Computed values

compound  symmetry  system  functional  result
Mo2C  P-31m  Au substituting for Mo, 16.7% Au  HSE06  density of electronic states g(E) within roughly 0.4 eV on either side of the Fermi level 0.363 states/eV per atom
HfTe5  Cm  two-dimensional crystal, 2 layers  LDA  energy of cleavage 0.2 J/m²